Simulation summary

We ran harmonic transition-state theory on rev-vdW-DF2 on the cleavage of one H atom from adsorbed CH2C to form CHC* and H* on the Sc/Si termination of ScSi(010) (axes chosen so that c < a < b) (remark: this method missed its lab check on barriers) and found that its log10 k_fwd (s⁻¹) at 200 °C is 4.7, its log10 k_fwd (s⁻¹) at 300 °C is 6.2, its log10 k_fwd (s⁻¹) at 400 °C is 7.2 and its log10 of the reverse reaction rate per site in s⁻¹ at unit coverages and 300 °C is 6.3.
We ran hybrid DFT (HSE06) on the lithium-titanium pair (Li_i–Ti_Hf) in monoclinic hafnium oxide (charge 0, spin 1/2, about C1 symmetry, nucleus: Hf with 7 O at 2.06 to 2.26 Å, 3.39 Å from the atom with the most spin) and found that its local spin population from Voronoi analysis is 0.002 electrons and its integrated d spin density inside the atomic PAW sphere is 0.002 electrons.
When S on C's site next to a vacancy of C in C [Fd-3m] (charge -1, spin 1/2, about D3d symmetry) is calculated with r2SCAN on HSE06 geometries, the net unpaired spin on all carbon atoms combined is 0.83 electrons and the net unpaired spin on all sulfur atoms combined is 0.17 electrons.
When an O atom (bonded to H and C; donating an H bond to O) of intact adsorbed acetylacetone (enol) on clean Si(111)(2×2), adatom–rest-atom model (surface coverage 0.65 nm⁻²) is calculated with r2SCAN on r2SCAN+rVV10 geometries (remark: the real surface's full reconstruction is left out; at best metastable, as a reacted form is lower), the net Bader charge of the oxygen atom in the ground state is -1.20 e, the Bader charge on O in the core-hole state, including the charge of the hole is -0.77 e and the adsorbate's uptake of Bader electrons in response to core ionisation (overstates the charge transfer) is 0.31.
When an N atom (in C6H18N3Sn; bonded to 2 C and Sn; one of 2 alike) of reacted Sn(NMe2)4 (split into C6H18N3Sn (on Ge and Si) and C2H6N (on Si)) on bare Si0.5Ge0.5(100) in the p(2×2) buckled-dimer reconstruction (surface coverage 0.82 nm⁻²) is calculated with PBEsol ΔSCF on r2SCAN+rVV10 geometries (remark: its lab check passed, but had no case like this; one random arrangement of the alloy; other products may be lower), the binding energy Eb of the nitrogen 1s level with respect to the vacuum level of the surface without adsorbates (calibrated to one measured line) is 403.19 eV.
We ran hybrid DFT (HSE06) on a near-interface C_Si defect in Al2O3/4H-SiC(0001) (SiC side of interface 2 between C-face 4H-SiC(000-1) and Al2O3, depth 0.6 Å, site with bonds to 4 C) (remark: one site in one model; a metastable level; includes a wider rearrangement of the stack; this method missed its lab check) and found that its thermodynamic transition level ε(+2/-1) relative to the 4H-SiC valence band maximum is 1.56 eV, its thermodynamic transition level ε(+1/0) relative to the 4H-SiC valence band maximum is 1.74 eV, its E_CBM − ε(+1/0) in 4H-SiC is 1.40 eV, its +1/0 trap level above the valence band edge of amorphous Al2O3 is 4.20 eV, its conduction band minimum of amorphous Al2O3 minus the (+1/0) charge transition level is 1.24 eV and its thermodynamic transition level ε(0/-1) relative to the 4H-SiC valence band maximum is 1.40 eV.
When a perfect crystal of C11b WSi2 (smallest cell, too small to slip, elongated along the normal to (112) at 0 K without lateral cell relaxation or shear, tensile stress counted positive) is calculated with DFT (PBEsol), the normal stress σn (ε = 0%) is 0.2 GPa, the normal stress σn (ε = 3%) is 13.6 GPa, the normal stress σn (ε = 6%) is 23.5 GPa, the normal stress σn (ε = 9%) is 30.5 GPa, the normal stress σn (ε = 12%) is 34.7 GPa and the normal stress σn (ε = 15%) is 36.3 GPa.
We ran harmonic transition-state theory on RPBE//rev-vdW-DF2 on the reaction CF3C(O)CC(CF3)O* → CF2C(O)CC(CF3)O* + F* on Al/Cu-terminated η2-CuAl(001) (axes b < c < a) and found that its log10 k_fwd (s⁻¹) at 200 °C is 8.8, its log10 k_fwd (s⁻¹) at 300 °C is 9.4, its log10 k_fwd (s⁻¹) at 400 °C is 9.9 and its log10 of the reverse reaction rate per site in s⁻¹ at unit coverages and 300 °C is -6.3.
We ran r2SCAN + T-matrix and Boltzmann transport on a tantalum-for-aluminum substitution in aluminum nitride (1×10²⁰ defects per cm³ in the +1 charge state, 1 unpaired spin each, without phonon-carrier scattering, isotropic average) (remark: this method missed its lab check on dopants that give free carriers; the defect's scattering is probably a little low; leaves out scattering by the defect's spin or reorientation; the force constants are rough) and found that its lattice thermal conductivity at 300 K with a boundary scattering length of 20 nm is 28.1 W/mK, its lattice thermal conductivity at 300 K with a boundary scattering length of 100 nm is 55.0 W/mK and its lattice thermal conductivity at 300 K with a boundary scattering length of 1000 nm is 76.9 W/mK.
We ran r2SCAN+rVV10 on monolayer SnSiSeTe adopting the SnS structure, with Si and Se located above Sn and Te (uniform polarization reversal at fixed lattice, at the transition state) (remark: not checked against measurements) and found that its r(Sn–Se) at the 5-coordinate Sn site is 2.61 Å, its distance from 5-fold coordinated tin to the nearest tellurium atom is 3.04 Å, its max d(Sn-Te) for CN(Sn) = 5 is 3.39 Å, its r(Si–Te) at the 4-coordinate Si site is 2.60 Å, its distance from 4-fold coordinated silicon to the nearest selenium atom is 2.73 Å and its max d(Si-Se) for CN(Si) = 4 is 3.83 Å.
When the reaction Rh(Me-amd)(CO)2* + H* → Rh(CO)2* + HMe-amd* on Rh(111) precovered with 10.2 H per nm² (1.57 nm² cell, HMe-amd: N,N'-dimethylacetamidine, Me-amd: N,N'-dimethylacetamidinate) is calculated with rev-vdW-DF2 (remark: this method missed its lab check on clean surfaces' barriers; the barrier may be far too high, as the path may not begin at the reactant's lowest pose; DFT didn't follow the whole path; the clean surface's cell may differ in width), the ΔETS relative to the clean surface (gas-phase reference for both) is 0.52 eV.
When polar orthorhombic (Pca21) Hf0.5Zr0.5O2 with Sr on 6.25% of the cation sites and Nb on 12.5% of the cation sites (stress-free, one quasi-random Hf13Zr13Nb4Sr2O64 cell) is calculated with DFT (r2SCAN), the average low-frequency dielectric constant at constant strain is 29.1, the long-axis (a) static dielectric constant, strain-clamped is 22.7, the static dielectric constant along b at fixed strain is 33.4 and the static dielectric constant parallel to the polarization axis c at constant strain is 31.1.
When the 1st intermediate of aq. Hf-O cleavage by HF (Hf(OH)3-OHf(OH)3, cluster model for HfO2) (4 further explicit waters, etchant at 1 mol/L, a path on which the metal first binds the new group; at this point: with the bond whole and a new group other than water on the metal) is calculated with ωB97M-V/SMD//B3LYP-D4, the Hf(central)–O(leaving) Wiberg index is 0.43, the intrinsic atomic orbital (IAO) charge on the Hf center is 1.77 e, the IAO atomic charge on the departing O atom is -0.82 e and the Wiberg bond index (WBI) for the new Hf-F bond is 0.63.
When Zn on Si's site in TiSi2 [Cmcm] (the lowest of the inequivalent sites, rich limits set by the pure elements or spontaneous vacancies, ignoring other compounds) is calculated with DFT (r2SCAN) (remark: not checked against measurements), the solution energy of Zn under Ti-rich conditions, relative to bulk Zn is -0.67 eV and the solution energy of Zn under Si-rich conditions, relative to bulk Zn is 0.04 eV.
When P at the Cu/TiN coincidence phase boundary with (111) planes facing each other and Ti-terminated TiN (1 solute per 0.66 nm², 4:3 surface unit cell match, twist angle 30°, TiN strain -2.4% and -2.4%) is calculated with DFT (r2SCAN) (remark: this method missed its lab check; an idealized interface, with no sites tried inside the TiN; the conductor would break within itself first), the effect of solute on work of separation, per solute atom, Rice-Wang (positive = cohesion-enhancing, negative = embrittling), Cu-side fracture surface carrying the solute is -0.09 eV and the W_sep(segregated) − W_sep(clean), solute on the Cu free surface is -0.02 J/m^2.
We ran RPBE at r2SCAN's lattice on the tellurium-carbon pair (Te_As–C_As) in CuAu-type In0.5Ga0.5As (In and Ga in alternate (001) planes (the real alloy is mostly random), charge 0, Cs symmetry, local vibrational mode: the highest of 3, mainly a stretch of Ga-C) and found that its harmonic wavenumber for a supercell of 64 lattice sites with single-k-point sampling is 577 cm^-1.
When the reaction Si-O + NH3 → Si-NH2 + H-O of one molecule with one Si-O bond in amorphous Y2Si2O7 (at one 1.61 Å bond picked for a low transition state, with the attacked Si bonded to 4 O, and the leaving O to 1 Si and 2 Y at angles of 120° and 130° to the bond) is calculated with PBE0-D3(BJ) on r2SCAN+rVV10 geometries (remark: a learned potential made the glass; the attacked bond doesn't fully break; a higher saddle may lie on the way), the computed electronic gap of the cell at k = 0 in the transition state (TS) is 6.56 eV.
When HF2⁻ attack on the Si-Si bond of Si(NH2)3-SiH3 in water (cluster model of silicon-rich silicon nitride) (with 3 extra explicit water molecules and 1 M etchant, via an associative route) is calculated with DLPNO-CCSD(T)/CBS//B3LYP-D4 plus ωB97M-V/SMD solvation (remark: this method missed its lab check), the relative free energy ΔG of the bond-cleaved intermediate Int3 bearing a new group on the centre at 25 °C (separated reactants taken as zero) is -35.0 kJ mol⁻¹, the ΔG‡ of TS4 (H transfer) measured from the separated reactants at 25 °C is -5.5 kJ mol⁻¹ and the G_rel of the product complex (25 °C, reference: infinitely separated reactants) is -127.7 kJ mol⁻¹.
When an O atom (bonded to 3 In and 1 Zn; 3.62 Å from the defect) at interstitial H (charge +1; as a hydroxyl; nearest metals In at 2.6 Å, In at 2.7 Å, In at 2.7 Å, In at 2.8 Å and In at 2.9 Å) in a-In-Zn-O (cation ratio In:Zn = 1:1) is calculated with LAK on r2SCAN geometries (remark: such values missed their lab check; a learned potential made the glass; the sign means little, as η is near 1), the ¹⁷O NMR quadrupolar coupling parameter C_Q is -2.26 MHz.
When P on Si's site near the interface of SiO2 on Si(001) (model 3) (1.5 Å into the amorphous SiO2 from interface 2, at a site bonded to 4 O, Fermi level at the VBM of Si, against black P and Si) is calculated with DFT (r2SCAN) (remark: one site in one model; includes a wider rearrangement of the stack; not converged with the cell's size; not checked against measurements), the E_f (q = -1) is 5.54 eV.
We ran DLPNO-CCSD(T)/CBS//B3LYP-D4 plus ωB97M-V/SMD solvation on the reaction CH3C(O)OOH + Si(OH)3(PH2) → CH3COOH + Si(OH)3(OPH2) in aqueous solution (undissociated solutes at 1 mol L⁻¹ in pure water, no explicit solvent molecules) (remark: checked against only a few measurements) and found that its free energy of reaction ΔGr (T = 25 °C) is -412.6 kJ mol⁻¹.
We ran r2SCAN with a full core hole on an O atom (neighbours Ga at 1.83 Å (which has 4 O), Ga at 1.84 Å (4 O), In at 2.33 Å (4 O); 3.62 Å from the defect) at an O vacancy (charge 0; the missing O was bonded to 1 In, 1 Ga and 1 Zn; nearest metals Zn at 1.5 Å, In at 1.6 Å, Ga at 2.6 Å, Ga at 3.3 Å and In at 3.7 Å) in amorphous InGaZnO4 generated with a cooling rate of 3 K/ps (broadened by 1 eV, energy scale aligned to the experimental peak of ZnO) (remark: not checked against measurements; a learned potential made the glass) and found that its O K-edge σ_abs at peak 1 of 3 is 1.12 Mb, its σ_peak (O K-edge, 2nd of 3 peaks) is 0.72 Mb and its O K-edge XAS peak height (absolute cross section, 3rd of 3 peaks) is 0.54 Mb.
When the reaction Al(C2H5)3* → Al(C2H5)2* + C2H5* on Al/Ni-terminated NiAl(110) precovered with 2.4 dmap per nm² (1.64 nm² cell, dmap: 1-dimethylamino-2-propoxide) is calculated with rev-vdW-DF2 (remark: this method missed its lab check on clean surfaces' barriers; the layer has a lower arrangement that the search missed; the saddle has no imaginary mode on a rigid slab; it binds differently on the clean surface; the clean surface's cell may differ in width), the ΔETS relative to the clean surface (gas-phase reference for both) is 1.11 eV.
When an In atom (bonded to 6 O; 3.84 Å from the defect) at an O vacancy (charge +2; the missing O was bonded to 1 In, 1 Ga and 1 Zn; nearest metals In at 2.3 Å, Zn at 2.7 Å, Zn at 2.7 Å, Ga at 3.2 Å and Ga at 3.4 Å) in amorphous oxide with a metal composition of In:Ga:Zn = 4:2:3 is calculated with DFT (r2SCAN) (remark: not checked against measurements; a learned potential made the glass; includes a lasting rearrangement of the glass; without the cell's charged background, about 0.2 eV higher per unit of positive charge; with the core hole its sign may differ), the initial-state contribution to the In 1s binding energy shift from the average over In atoms in the defect-free film is -0.25 eV and the initial-state ΔBE(In 1s) vs. the same atom without the defect is -0.24 eV.
When Mg on Al's site in RhAl [Pm-3m] is calculated with PBEsol on r2SCAN geometries (remark: not checked against measurements), the defect formation energy of dissolved Mg, chemical potentials fixed by bulk Mg and bulk Al is 0.60 eV.
We ran DFT (r2SCAN) on a Ga atom (with a share of the trapped electrons; neighbours O at 1.97, 2.01 and 2.04 Å; nearest metal Zn at 2.90 Å; 1.65 Å from the defect) at an O vacancy with one H 3.1 Å away (charge -1; as H on metal; the missing O was bonded to 3 Ga; the metals nearest to the vacant site are Ga at 1.6 Å, Ga at 2.3 Å, Ga at 2.6 Å, Ga at 3.0 Å and Zn at 3.2 Å) in amorphous oxide with a metal composition of In:Ga:Zn = 1:4:1 (remark: such values missed their lab check; a learned potential made the glass; it may ionize in a larger cell; metals trap two of the electrons, and in HSE06 such forms are almost never as stable as charge +1; includes a lasting rearrangement of the glass) and found that its C_Q(⁷¹Ga) is -21.6 MHz and its asymmetry parameter η of the electric field gradient tensor is 0.09.
When HfO2 (polar orthorhombic, No. 29) doped with Sc on 6.25% of cation sites and H on 3.12% of anion sites (zero pressure, single Hf30Sc2O62H2 SQS realization, uniform (no nucleation or domain walls) switching through the tetragonal phase) is calculated with r2SCAN+rVV10, the anion switching displacement relative to the cations (mean) is 0.564 Å and the average effective charge carried by an anion during switching is -1.88 e.
We ran DFT (r2SCAN) on a CsCl-type RuAl bicrystal with P-for-Ru substitution at its Σ5 (210)[001] symmetric tilt boundary (areal solute density 0.84 atoms/nm²) and found that its shortest P-Ru contact is 2.29 Å, its shortest P-Al contact is 2.58 Å and its additional expansion perpendicular to the boundary plane vs. the clean boundary is -0.02 Å.
When a Ga atom (bonded to 4 O; 3.53 Å from the defect) at an O vacancy with one H 2.2 Å away (charge -1; as H on metal; the missing O was bonded to 3 Ga; the metals nearest to the vacant site are Ga at 1.6 Å, Ga at 1.6 Å, Ga at 2.5 Å, Ga at 3.2 Å and Ga at 3.3 Å) in amorphous oxide with a metal composition of In:Ga:Zn = 1:3:2 is calculated with LAK on r2SCAN geometries (remark: such values missed their lab check; a learned potential made the glass; metals trap two of the electrons, and in HSE06 such forms are almost never as stable as charge +1), the C_Q(⁷¹Ga) is 17.1 MHz.
We ran HISS on an O vacancy in the interfacial region between Al2O3 and the As-terminated GaAs(001) substrate (5.9 Å into the amorphous Al2O3 from interface 1, the upper As-terminated (001) face of GaAs against Al2O3, total charge +1, reaction: H in the O vacancy → the vacancy + H on a nearby anion) (remark: one path at one site in one model; may include a change elsewhere in the stack; the products have a lower arrangement; not checked against measurements) and found that its reverse barrier is 0.97 eV and its energy of reaction (final minus initial state) is 1.90 eV.
When the ligand transfer Cl* + HI → I* + HCl, which hands I to a top Cu atom (originally bonded to 3 Cl) on CuCl(110) (1.60 nm² cell) is calculated with ωB97M-V//r2SCAN+rVV10 (remark: r2SCAN+rVV10 missed its lab check on barriers; a lower path may exist; the whole slab distorted, so it may not be the real surface), the activation energy from the adsorbed state is 0.45 eV, the TS energy relative to separated reactants is 0.10 eV and the energy barrier of the back reaction from the adsorbed products is 0.03 eV.
When one adsorbed nickel atom at a step with a triangular microfacet (B type) on the (111) surface of iridium is calculated with transition-state theory on PBEsol with r2SCAN+rVV10's prefactor (remark: the same calculation in r2SCAN+rVV10 missed its lab check on barriers), the step-edge diffusion hop rate per path along the lower side of the step at 25 °C is 26 s⁻¹, the step-edge diffusion hop rate per path along the lower side of the step at 100 °C is 3800 s⁻¹, the step-edge diffusion hop rate per path along the lower side of the step at 250 °C is 1.1e+06 s⁻¹ and the step-edge diffusion hop rate per path along the lower side of the step at 400 °C is 2.6e+07 s⁻¹.